Task: estimate the DFT-HSE06 result for a (001) surface slab of Rh₂Ta (approximately 12 Å thick, with Ir on the outermost Rh sites).
Answer: DOS within ~0.2 eV of EF 0.330 states/eV per atom

Q: What does AM05 give for PtTcO₄ (#14)?
A: The theoretical Eg is 0.00 eV.

Q: What does PET-MAD-S 1.6 (machine-learned potential) give for the InIr(010) surface (#12) (8.9 Å thin film)?
A: The surface energy σ is 1.33 J m-2.

Task: estimate the DFT-PBEsol result for the (001) surface of Ti3Ta2C4 (C2/m) (6.5 Å film).
Answer: surface energy σ 2.88 J m-2

Q: What does DFT-r2SCAN give for a silicon dopant on a phosphorus site (Si_P) (next to 2 Al and 2 B) in Al₃GaB₂P₆ (#5) (substitution level 1/18)?
A: The total spin moment ms of the cell is 1 μ_B and the maximum spin magnetic moment on a single atom is 0.158 μ_B.

Task: estimate the DFT-r2SCAN result for FeTlSe₂ (#12) (remark: not the ground state; doubtful).
Answer: DOS within ~0.2 eV of EF 0.670 states/eV per atom

Task: estimate the DFT (LDA) result for a selenium dopant on a sulfur site (Se_S) (site 4 of 4) in Sn₃TaS₈ (#164) (substitution level 1/24).
Answer: DOS within ~0.4 eV of EF 0.197 states/eV per atom

Q: What does DFT-PBEsol give for the Au₆RuHf₂(100) surface (#12) (12.0 Å thin film)?
A: The theoretical Eg is 0.00 eV.

Q: What does HISS+SOC give for Au₄PtPdCa (#119)?
A: The theoretical Eg is 0.00 eV.

Q: What does DFT (LDA) give for the Ca₄S₃(101̄1) surface (#166) (10.2 Å thin film)?
A: The WF is 3.74 eV.

Task: estimate the rVV10 result for a two-dimensional structure of Pt₃Hf₂S₇Se₃ (#8) (number of layers: 1) (remark: doubtful).
Answer: ionization energy 5.62 eV

Task: estimate the DFT-PBEsol result for the (010) surface of Ti2V2C3 (C2/m) (6.0 Å film).
Answer: surface energy σ 3.71 J m-2

Task: estimate the r2SCAN+rVV10 result for Cs4Co2SeS3F2 (Cm) (remark: doubtful: it includes the strain energy of another functional's geometry).
Answer: mixing energy relative to Cs₂CoS₂F and Cs₂CoSe₂F in the P3̄m1 structure 3.674 meV atom⁻¹

Q: What does PET-OMat-S (machine-learned potential) give for Cu₂CoVZr₂ (#12)?
A: The enthalpy of formation is -0.10 eV atom⁻¹.

Q: What does BEEF-vdW give for In₃Rh₂La₃ (#157)?
A: The DOS within ~0.4 eV of EF is 0.773 states/eV per atom.

Q: What does HSE06+D3(BJ) give for a two-dimensional structure of VHf₂S₄Te₂ (#12) (number of layers: 1) (remark: doubtful)?
A: The DOS within ~0.2 eV of EF is 0.160 states/eV per atom.

Task: estimate the BLYP result for an antimony dopant on an indium site (Sb_In) in TlSe-type GaInTe₂ (substitution level 1/8) (remark: doubtful: it includes the strain energy of another functional's geometry).
Answer: substitution energy 1.89 eV

Q: What does DFT-r2SCAN give for TiZrHf₂Ba₄S₁₂ (#107) (remark: doubtful: the cell and its end members may not have kept one structure)?
A: The mixing energy relative to Ba₂HfTiS₆ and Ba₂HfZrS₆ in the P4mm structure is 5.186 meV atom⁻¹.

Q: What does r2SCAN-L give for the (10-10) surface of Cd5ZnS2Se4 (P31m) (18.9 Å film) (remark: doubtful: it includes the strain energy of another functional's geometry)?
A: The surface energy σ is 0.36 J m-2.

Task: estimate the r2SCAN+D3(BJ) result for a two-dimensional structure of MoTiSe₄ (#8) (number of layers: 1).
Answer: mean nearest-neighbour (NN) spacing 2.531 Å, height difference Δz between the highest and lowest atoms 3.313 Å, a-axis lattice constant 3.361 Å and length of lattice vector b 5.910 Å

Q: What does MS-B86bl give for the NiIr₃(112̄0) surface (#187) (8.1 Å thin film)?
A: The WF is 4.78 eV.

Task: estimate the TASK result for a (110) surface slab of InAgAuY (thickness ≈ 10 Å).
Answer: WF 3.39 eV

Q: What does DFT-PBEsol give for Au substituting for Nb in Nb3Te4 (P63/m) (1 in 12)?
A: The substitution energy is 1.77 eV.

Task: estimate the DFT-r2SCAN result for a germanium dopant on a titanium site (Ge_Ti) (6-fold site) in TiO (titanium monoxide) (#189) (substitution level 1/18).
Answer: DOS within ~0.4 eV of EF 0.176 states/eV per atom